At the MACE-MPA-0 (machine-learned potential) level, SrMnCoAs2 (I-4m2) (biaxial ε∥ = +0.8%, (001) plane) shows a volume of 19.0 Å³ per atom.

According to LDA, HgTiO3 (Imma) has a formation energy of -2.18 eV per atom.